Calculated properties

Formula; System; Theory; Remark; Isotropic ¹¹⁹Sn hyperfine coupling constant A_iso [MHz]; Anisotropic ¹¹⁹Sn hyperfine coupling constant b (A∥ = a + 2b) [MHz]
tetragonal rutile SnO₂; Sb_{Sn}-Ga_{Sn} pair, charge +1, spin 1/2, about Cs symmetry, nucleus: Sn with 6 O at 2.05 to 2.09 Å, 4.72 Å from the atom with the most spin, mean of 2 alike; r2SCAN on HSE06 geometries; the isotropic part lacks core polarization; 37.2; -0.51